Calculations on the F_O defect in a-In-Ga-Zn-O with a cation ratio of In:Ga:Zn = 5:1:6 (at an O site originally bonded to Ga at 1.84 Å, In at 2.06 Å, In at 2.16 Å) with HSE06 hybrid DFT (remark: a learned potential made the glass; not checked against measurements; one site in one model; one of its charges may have a lower form; includes a lasting rearrangement of the glass) yield a (+/−) CTL below the CBM of -0.93 eV.
Calculations on interstitial oxygen in amorphous InGaZnO₄ quenched at 270 K/ps (at a site where it rests at charge 0 as a peroxide ion, with O bonded to Ga at 1.84 Å, Zn at 2.01 Å, and O bonded to In at 2.13 Å) with r2SCAN meta-GGA (remark: a learned potential made the glass; not checked against measurements, and a related check on crystals missed; a single hole may be bound too weakly; one site in one model; a lower form of another sort isn't counted; the holes would rather be in the valence band) yield a (−/2−) CTL below the CBM of 1.27 eV and a (−/2−) CTL above the VBM of -0.03 eV.